Computed values

r2SCAN+rVV10 predicts that MoOCl4 adsorbed on pristine amorphous Al$_2$O$_3$ (1.11 nm² of surface per supercell) (remark: one patch of a glass that a learned potential made; the adsorbed molecule has a nearly broken bond) has an E$_{ads}$ of the molecule (negative = bound) of -2.37 eV.
r2SCAN+rVV10 predicts that acetic acid adsorbed on a-HfO$_2$ slab with 6.7 surface OH per nm² (1.19 nm² of surface per supercell) (remark: not checked against measurements; one patch of a glass that a learned potential made) has an E$_{ads}$ of the molecule (negative = bound) of -1.33 eV.
rev-vdW-DF2//r2SCAN+rVV10 predicts that tricarbonyl(trimethylenemethane)ruthenium adsorbed on a full inhibitor layer of iodoethane (bound by EtI → C2H5* + I*; 2.7 per nm²), less one molecule per cell, on clean Cu(111) surface (1.48 nm² of surface per supercell) (remark: not checked against measurements) has an E$_{ads}$ of the molecule (negative = bound) of -0.62 eV.
r2SCAN+rVV10 predicts that Si2Cl6 adsorbed on a-Si$_3$N$_4$ slab terminated by NH$_2$ (4.3 nm⁻²) and NH (4.3 nm⁻²) (1.16 nm² of surface per supercell) (remark: not checked against measurements; includes a surface proton's move; one patch of a glass that a learned potential made; the slab has a lower form) has an E$_{ads}$ of the molecule (negative = bound) of -1.27 eV.
ωB97M-V//r2SCAN+rVV10 predicts that MoO2Cl2 adsorbed on a full inhibitor layer of 2,2,6,6-tetramethyl-3,5-heptanedione (enol) (bound by Hthd + OH* → C11H19O2* + H2O; 1.4 per nm²) on a-SiO$_2$ slab with 4.1 surface OH per nm² (1.45 nm² of surface per supercell) (remark: not checked against measurements; one patch of a glass that a learned potential made; the reference layer relaxed to a lower form; the slab has a lower form) has an E$_{ads}$ of the molecule (negative = bound) of -0.74 eV.
optB88-vdW//r2SCAN+rVV10 predicts that MoOCl4 adsorbed on clean TiSi$_2$(001) with the C54 structure (1.57 nm² of surface per supercell) (remark: not checked against measurements; a lower, reacted state exists; the slab has a lower form) has an E$_{ads}$ of the molecule (negative = bound) of -6.39 eV.
rev-vdW-DF2//r2SCAN+rVV10 gives H2O adsorbed on a full inhibitor layer of trimethoxy(propyl)silane (bound by Si(nPr)(OMe)3 → SiC6H15O3* + ½ H2; 1.9 per nm²) on bare Ru(0001) (1.57 nm² cell) (remark: r2SCAN+rVV10 missed its lab check on layers' densities and losses) an E$_{ads}$ of the molecule (negative = bound) of -0.27 eV.
HSE06-D3(BJ)//r2SCAN+rVV10 gives butanethiol adsorbed on Cu$_2$O(100) with bridging OH at an areal density of 5.6/nm², standing in for copper's native oxide (1.43 nm² of surface per supercell) (remark: not checked against measurements) an E$_{ads}$ of the molecule (negative = bound) of -0.86 eV.